Simulation summary

the first transition state in the aqueous cleavage of the Cd-Se bond of Cd(OH)(H2O)2-SeH (a cluster model of CdSe) by HCl (3 further explicit waters, etchant at 1 mol/L, its parts already together, a path on which the metal first binds the new group; at this point: Cd-Cl forms and Cd-O breaks) was studied in B3LYP-D4/C-PCM, where its Cd-Se distance (bond to the leaving group) equals 2.592 Å, its magnitude of the imaginary frequency equals 55 cm-1, its Cd-Cl distance (forming bond) equals 2.935 Å and its angle between the forming bond and the bond to the leaving group equals 94 degrees.